Calculated properties

HSE gives Ga5AlP6 in P31m (on the lattice of Ga5AlAs6) a calculated band gap Eg of 1.85 eV.

r²SCAN gives beta-zirconium monosilicide (biaxial ε∥ = +3%, (010) plane) a DOS near EF (about ±0.2 eV) of 0.317 states/eV per atom, a strain energy Es of 30.58 meV atom⁻¹ and an average in-plane stress (tensile positive) of 8.640 GPa.